{"formula": "LaF3(0001) surface", "case": "ligand transfer F* + SiCl(CH3)3 → Cl* + SiF(CH3)3, which hands Cl to a top La atom (originally bonded to 9 F), 1.33 nm² surface cell", "xc": "RPBE//r2SCAN+rVV10", "remark": "r2SCAN+rVV10 missed its lab check on barriers", "activation energy Ea, referenced to the adsorbed state [eV]": 1.18, "transition-state energy vs. reactants at infinite separation [eV]": 1.51, "reverse activation energy from the adsorbed products [eV]": 0.49}
{"formula": "Cl-adsorbed Al(110) (θ = 17.8 Cl/nm², initially adsorbate-free surface)", "case": "reaction Cl(g) → Cl(surface), 0.90 nm² surface cell", "xc": "RPBE//r2SCAN+rVV10", "remark": "r2SCAN+rVV10 missed its lab check; a rebuilt layer, which a real surface needn't reach", "mean reaction energy between zero coverage and this coverage [eV]": -3.15}
{"formula": "(3-aminopropyl)triethoxysilane adsorbed on bare Co(0001)", "case": "undissociated, 0.68 molecules/nm²", "xc": "vdW-DF2", "remark": "at best metastable, as a reacted form is lower in r2SCAN+rVV10", "shortest N(adsorbate)-Co(surface) bond length [angstrom]": 2.21}
{"formula": "post-reaction complex for the gas-phase ligand metathesis WOCl4 + AlH3 → WH(O)Cl3 + AlH2Cl", "case": "spin multiplicity 1", "xc": "ωB97X-D3(BJ)", "W-Cl internuclear distance for the bond broken in going from reactants to products [angstrom]": 4.50, "W-Cl MBO (bond broken on reaction)": 0.00, "Al-H internuclear distance for the bond broken in going from reactants to products [angstrom]": 2.68, "Al-H MBO (bond broken on reaction)": 0.00, "r_W–H (bond formed during the reaction) [angstrom]": 1.70, "Mayer bond order of the W–H bond formed in the reaction": 0.91}
{"formula": "amorphous In-Ga-Zn-O (In:Ga:Zn = 4:1:1)", "case": "Zn atom (bonded to 4 O; 2.19 Å from the defect) at interstitial H (charge -1; as a hydroxyl; nearest metals Zn at 2.2 Å, In at 2.4 Å, In at 2.6 Å, Ga at 2.7 Å and Zn at 3.2 Å)", "xc": "HSE06 on r2SCAN geometries", "remark": "such values missed their lab check; a learned potential made the glass; the structure isn't a minimum in HSE06; metals trap two of the electrons, and in HSE06 such forms are almost never as stable as charge +1; includes a lasting rearrangement of the glass", "nuclear quadrupole coupling constant C_Q of ⁶⁷Zn [MHz]": 26.9}
{"formula": "lone Cu adatom on the Sb-alloyed Mo(110) surface, with Sb in 25% of top-layer sites", "xc": "RPBE", "remark": "not checked against measurements; the added element's arrangement is assumed", "ΔE_hop, easy direction [eV]": 0.550, "activation energy for adatom exchange with a surface atom [eV]": 0.562}
{"formula": "SiH3⁻ + Ge(SiH3) fragmentation channel in DEA to gaseous Ge(SiH3)2", "xc": "r2SCAN-D4//ωB97X-D3(BJ)", "remark": "not checked against measurements", "thermochemical threshold Eth(0 K) [eV]": 1.10}
{"formula": "initially bare m-HfO2(-111) after substitution of 3.1 O/nm² by 2 Br per O removed", "case": "removal of one surface atom as HfBr4(g), 1.31 nm² surface cell", "xc": "RPBE//r2SCAN+rVV10", "remark": "not checked against measurements; an upper bound", "ΔE_removal at the most favorable site found, with any ligands drawn from the surface [eV]": 1.58}
{"formula": "a-InGaZnO4", "case": "Zn atom (bonded to 4 O; to 5 O without the defect; 3.19 Å from the defect) at an O vacancy holding two H (charge 0; as one H on metal and a hydroxyl; the missing O was bonded to 3 In; nearest metals In at 2.0 Å, In at 2.1 Å, In at 2.3 Å, Zn at 3.0 Å and Zn at 3.2 Å)", "xc": "r²SCAN", "remark": "such values missed their lab check; a learned potential made the glass; it may ionize in a larger cell; includes a lasting rearrangement of the glass", "nuclear quadrupole coupling constant C_Q of ⁶⁷Zn [MHz]": 28.9, "electric-field-gradient (EFG) asymmetry η": 0.87}
{"formula": "gas-phase dissociation TaF5(OMe2) → TaF5 + Me2O", "xc": "B2GP-PLYP-D3(BJ)//ωB97X-D3(BJ)", "remark": "not checked against measurements", "bond dissociation energy at 0 K [eV]": 1.19}
{"formula": "zincblende GaP", "sg": "F-43m", "case": "V_{P} defect, most stable configuration of each charge state", "xc": "HSE06", "remark": "not checked against measurements", "formation energy change ΔE_form at the VBM for defect charge +3 and a -1.5% hydrostatic change in cell volume [meV]": 179, "formation energy change ΔE_form at the VBM for defect charge +3 and a +1.5% hydrostatic change in cell volume [meV]": -182, "change in defect formation energy at +2% biaxial strain in the (001) plane, most favorable orientation, charge state +3, Fermi level at the VBM [meV]": 95, "formation enthalpy change of the defect in charge state +3 with uniaxial loading along [110] to -1% strain, preferred orientation, Fermi energy at the valence-band edge [meV]": 242, "formation enthalpy change of the defect in charge state +3 with uniaxial loading along [110] to +1% strain, preferred orientation, Fermi energy at the valence-band edge [meV]": 29}
{"formula": "reaction of NbCl5 with SiH2Cl2 to form Nb(SiHCl2)Cl4 and HCl in the gas phase", "xc": "ωB97M-V//ωB97X-D3(BJ)", "remark": "not checked against measurements", "ΔHr(T = 298 K) [kJ/mol]": 82.5, "molar Gibbs energy change on reaction at 100 °C and a pressure of 1 bar [kJ/mol]": 86.1, "molar Gibbs energy change on reaction at 200 °C and a pressure of 1 bar [kJ/mol]": 87.5, "molar Gibbs energy change on reaction at 300 °C and a pressure of 1 bar [kJ/mol]": 88.7, "molar Gibbs energy change on reaction at 400 °C and a pressure of 1 bar [kJ/mol]": 89.9}
{"formula": "Al1 Ni1", "sg": "Pm-3m", "case": "Sn_{Al} defect", "xc": "PBEsol on r2SCAN geometries", "remark": "not checked against measurements", "solution energy of Sn relative to bulk Sn and bulk Al [eV]": 1.47}
{"formula": "Si-I", "case": "As_{i} defect, charge 0, spin 1/2, about Cs symmetry, nucleus: Si with 4 Si at 2.31 to 2.36 Å, 3.77 Å from the atom with the most spin, mean of 2 alike", "xc": "DD-PBE0 on HSE06 geometries", "atomic spin population (Voronoi partitioning) [electrons]": 0.019}
{"formula": "amorphous In-Ga-Zn oxide (In:Ga:Zn = 2:1:3)", "case": "metal with the most spin at an O vacancy (charge +1)", "xc": "HSE06 on r2SCAN geometries", "remark": "not checked against measurements; a learned potential made the glass; this method's Ga and In couplings were 30 to 70% too small in two measured radicals; the isotropic part lacks core polarization; such forms are almost never the stable ones; some sites may ionize in a larger cell", "isotropic ⁶⁹Ga hyperfine coupling (mean over 6 sites where that is Ga) [MHz]": 1312, "isotropic ⁶⁹Ga hyperfine coupling (lowest of 6 sites where that is Ga) [MHz]": 838, "isotropic ⁶⁹Ga hyperfine coupling (highest of 6 sites where that is Ga) [MHz]": 2040, "scatter (1σ) of the isotropic ⁶⁹Ga hyperfine coupling (over 6 sites where that is Ga) [MHz]": 452}
{"formula": "SiF2I2 adsorbate on Si-terminated RhSi(011) with the MnP structure (lattice axes b < a < c)", "xc": "rev-vdW-DF2", "remark": "this method missed its lab check", "adsorption energy (negative values indicate binding) [eV]": -0.70, "reaction energy of formation from gaseous HF, SiH4, HI and H2 [eV]": -4.46}
{"formula": "Al,V-codoped polar orthorhombic ZrO2 (Pca2₁) with 9.38% Al and 9.38% V on the cation sites", "case": "fully relaxed, single Zr26Al3V3O64 SQS", "xc": "PBEsol", "remark": "not checked against measurements", "mean high-frequency relative permittivity": 5.66}
{"formula": "the gas-phase reaction Zr(NMe2)(OiPr)3 → Zr(NMe2)(OiPr)2 + OiPr", "xc": "CCSD(T)//PBE0-D3(BJ)", "remark": "not checked against measurements", "DH_298 (bond dissociation enthalpy) [kJ/mol]": 484.7}
{"formula": "the gas-phase ligand exchange MoH2Cp2 + AlI3 → MoHCp2I + AlHI2", "xc": "transition-state theory with Eckart tunneling on PBE0-D3(BJ)//ωB97X-D3(BJ)", "remark": "not checked against measurements; the pair may be trapped as a complex", "log10 rate constant (cm3 molecule-1 s-1, 100 °C, high-P limit)": -17.7, "log10 rate constant (cm3 molecule-1 s-1, 200 °C, high-P limit)": -17.4, "log10 rate constant (cm3 molecule-1 s-1, 300 °C, high-P limit)": -17.2, "log10 rate constant (cm3 molecule-1 s-1, 400 °C, high-P limit)": -17.0}
{"formula": "amorphous SiO2 with 4.1 OH/nm²", "case": "reaction [C6H4N3]* + Ru(tmm)(CO)3 → [C6H4N3]Ru(tmm)(CO)2* + CO (Ru(tmm)(CO)3 = tricarbonyl(trimethylenemethane)ruthenium) at a full inhibitor layer of benzotriazole (bound by benzotriazole + OH* → C6H4N3* + H2O; 2.1 per nm²), less one molecule per cell,, at a gas pressure of 10 Pa, in a 1.45 nm² simulation cell", "xc": "transition-state theory on optB88-vdW//r2SCAN+rVV10", "remark": "not checked against measurements; a lower path may exist; an unconfirmed saddle; one patch of a glass that a learned potential made; the reference layer relaxed to a lower form; the slab has a lower form; with estimated vibrations", "log10 k_fwd (k_fwd in s⁻¹, adsorbed reactant) at 250 °C": -6.6}
{"formula": "Na1 Sn5", "sg": "P-42_1m", "case": "r2SCAN-optimized geometry", "xc": "HSE06", "average Fermi velocity [×10⁵ m/s]": 13.0}
{"formula": "amorphous In-Ga-O with In:Ga = 1:1", "case": "In atom (neighbours O at 2.03, 2.07, 2.09, 2.16 and 2.25 Å; nearest metal In at 3.15 Å; 2.83 Å from the defect) at interstitial H (charge +1; as a hydroxyl; nearest metals In at 2.6 Å, Ga at 2.8 Å, In at 2.8 Å, Ga at 3.0 Å and Ga at 3.0 Å)", "xc": "r²SCAN", "remark": "such values missed their lab check, which had only other elements; a learned potential made the glass", "¹¹⁵In quadrupole coupling C_Q (eQV_zz/h) [MHz]": 342, "electric-field-gradient (EFG) asymmetry η": 0.73}
{"formula": "monoclinic ZrO2", "sg": "P2_1/c", "case": "Cu_{Zr} defect, charge -2, spin 1/2, about C1 symmetry, nucleus: Zr with 7 O at 1.99 to 2.29 Å, 3.75 Å from the atom with the most spin", "xc": "PBEsol on HSE06 geometries", "remark": "hardly checked against measurements for such a metal; the isotropic part is numerically unsure by about 3 MHz; the isotropic part lacks core polarization", "a_iso(⁹¹Zr) [MHz]": -6.24}
{"formula": "post-perovskite NaIrO3", "case": "r2SCAN-relaxed structure, a < c < b", "xc": "LAK + Boltzmann transport with a constant relaxation time", "remark": "the same calculation in r2SCAN missed its lab check on Hall coefficients for a constant mean free path; so anisotropic that a polycrystal's value can lie far from the mean; numerically unsure, as it hardly conducts in one direction", "low-field ordinary Hall constant at 295 K for a field applied along the a direction (positive if hole-like) [×10⁻¹⁰ m³/C]": -3.97, "ordinary Hall coefficient R0 at 295 K in a weak field parallel to b (negative for electron-like carriers) [×10⁻¹⁰ m³/C]": -1.60, "weak-field ordinary Hall constant at 295 K for a c-axis field (positive if hole-like) [×10⁻¹⁰ m³/C]": 1.17, "295 K ordinary Hall coeff. (low field, avg. over directions, − for electrons, + for holes) [×10⁻¹⁰ m³/C]": -1.47}